Calculated properties

| formula | symmetry | method | bulk modulus [GPa] |
|---|---|---|---|
| Sn5Ge4Si | Imm2 | PET-MAD-S 1.6 (machine-learned potential) | 51 |